With DFT (PBE), we obtain for InAl$_5$As$_6$ [Cm] a mean distance d$_{avg}$ of the 4 nearest atoms from the As site of 2.515 Å.

Calculations on InGaAlAs$_3$ [Cm] with DFT (PBEsol) yield a mean distance d$_{avg}$ of the 4 nearest atoms from the As site of 2.514 Å.

Calculations on GaAl2As3 [Cc] with DFT (PBEsol) yield a mean distance d$_{avg}$ of the 4 nearest atoms from the As site of 2.458 Å.

Calculations on Ga2AlAs3 [Cm] with DFT (PBEsol) yield a mean distance d$_{avg}$ of the 4 nearest atoms from the As site of 2.455 Å.

Calculations on InGa$_2$Al$_3$As$_6$ [Cm] with DFT (PBEsol) yield a mean distance d$_{avg}$ of the 4 nearest atoms from the As site of 2.488 Å.

Calculations on MnAsTe$_3$ [C2/m] with rev-vdW-DF2 yield a mean distance d$_{avg}$ of the 4 nearest atoms from the As site of 2.754 Å.

Calculations on CdAsTe$_3$ [C2/m] with PBE+D3(BJ) yield a mean distance d$_{avg}$ of the 4 nearest atoms from the As site of 2.572 Å.

Calculations on InGaAs$_2$ [Cm] with DFT (PBE) yield a mean distance d$_{avg}$ of the 4 nearest atoms from the As site of 2.588 Å.

Calculations on NiVAsO$_6$ [Cc] with DFT (PBEsol) yield a mean distance d$_{avg}$ of the 4 nearest atoms from the As site of 1.719 Å.

With DFT (PBE), we obtain for thortveitite-type Cd$_2$As$_2$O$_7$ a mean distance d$_{avg}$ of the 4 nearest atoms from the As site of 1.712 Å.

Calculations on As$_4$O$_4$SeTe [C2/m] with DFT (PBE) yield a mean distance d$_{avg}$ of the 4 nearest atoms from the As site of 2.259 Å.

Calculations on In$_2$Ga$_3$As$_5$ [C2] with DFT (PBEsol) yield a mean distance d$_{avg}$ of the 4 nearest atoms from the As site of 2.527 Å.

With rev-vdW-DF2, we obtain for B$_3$N$_2$As [Cm] a mean distance d$_{avg}$ of the 4 nearest atoms from the As site of 2.055 Å.